{"formula": "Al(acac)I adsorbed on Al-terminated Ni2Al3(10-11)", "case": "acac: acetylacetonate", "xc": "rev-vdW-DF2", "shortest bond from adsorbate C to surface Al [Å]": 2.08, "shortest bond from adsorbate O to surface Al [Å]": 1.84, "longest Al-C bond length within the adsorbate [Å]": 2.46, "longest C-C bond length within the adsorbate [Å]": 1.52, "Al-O bond length within the adsorbate [Å]": 1.82, "longest C-O bond length within the adsorbate [Å]": 1.59}